Computed values

[r²SCAN] Ti₄MoFe₃ (space group P4/mmm): elastic stiffness C11 = 338 GPa, elastic stiffness C12 = 143 GPa, elastic stiffness C13 = 120 GPa, elastic stiffness C33 = 335 GPa, elastic stiffness C44 = 72.5 GPa, elastic stiffness C66 = 69.4 GPa